Calculated properties

## Y(NO$_3$)$_3$ (yttrium nitrate) (space group P2$_1$/c), mobile holes (h⁺)
HSE06+SOC results
remark: The holes are so heavy that they may hop rather than move in bands, which the calculation assumes
Seebeck coefficient at 300 K (doping 1e+18 per cm³): 763 μV/K
Seebeck coefficient at 300 K (doping 1e+19 per cm³): 565 μV/K
Seebeck coefficient at 300 K (doping 1e+20 per cm³): 366 μV/K
Seebeck coefficient at 300 K (doping 1e+21 per cm³): 164 μV/K